diffusion of the interstitial H along the Σ13 (510)[001] symmetric tilt grain boundary in diamond-cubic Si, charge 0 by DD-PBE0 (remark: not checked against measurements) -> defect segregation energy E_seg, referenced to the same defect in bulk silicon (negative if bound) -0.71 eV